Calculated properties

Compound & Space group & System & Theory & Remark & Ionization energy [eV] \\
\hline
HfPtS2Se2 & Pm & sheet, 1 layer & LDA+SOC & doubtful & 5.51 \\